First-principles data

crystal, space group, theory, lattice constant a [Å], lattice constant b [Å], lattice constant c [Å]
Nb3Mo5CN7, No. 6, r2SCAN, 4.991, 2.890, 11.47